DFT results

TiTaNb3 (space group P-1), neutral Ti vacancy, 30-atom cell by HSE06 => density of states within about 0.4 eV of the Fermi level 1.086 states/eV per atom
CaSr3Ni (space group Fmm2) by PBEsol => volume 39.5 Å³/atom